- AlH(CH₃) adsorbed on the CH₃-precovered Al-terminated RuAl(100) surface (6.5 CH₃/nm²), 1.07 nm² of surface per periodic cell: rev-vdW-DF2 nearest-neighbour distance from adsorbate Al to surface Al 2.58 Å, d(Al_ads–Ru_surf), shortest 2.58 Å, d(H_ads–Al_surf), shortest 1.70 Å, adsorbate Al–C bond length 1.97 Å, adsorbate C–H bond length 1.10 Å, adsorbate Al–H bond length 1.76 Å
- AlClF adspecies on the Al termination of Ni₂Al₃(10-11): rev-vdW-DF2 nearest-neighbour distance from adsorbate Al to surface Al 2.60 Å, d(F_ads–Al_surf), shortest 1.86 Å, adsorbate Al–Cl bond length 2.12 Å, adsorbate Al–F bond length 1.87 Å